crystal & symmetry & system & method & lowest optical phonon at the zone centre (negative if imaginary) [cm⁻¹] \\
\hline
Ca1 O4 Zn3 & #156 & - & MACE-MPA-0 (machine-learned potential) & 50.33 \\
As1 In4 P3 & #25 & - & r2SCAN & 55.76 \\
Au1 Sc1 Zn2 & #225 & - & r2SCAN & 112.3 \\
L12 TiPt$_3$ & #221 & - & MACE-MPA-0 (machine-learned potential) & 117.7 \\
Zn3In2Si3N8 & Pm & - & PET-OMAD-S (machine-learned potential) & 72.47 \\
Cs2 I6 Pb1 Sn1 & #83 & - & PET-OMat-S (machine-learned potential) & -48.35 \\
Ga1 Pt2 & #189 & - & PET-OMat-S (machine-learned potential) & 43.53 \\
Cd3 Mg1 S2 Se2 & #156 & - & PBEsol & 28.76 \\
Cu1 H3 K1 & #221 & - & PBE & 181.2 \\
rutile SnO$_2$ & #136 & biaxially strained by +2% in the (001) plane, cell otherwise fixed & PBE+D3(BJ) & 101.2 \\
PbSe & Cmcm & -1.2% uniaxial strain along [100] & rev-vdW-DF2 & 31.04 \\
C1 Cd2 & #225 & - & r2SCAN & 141.2 \\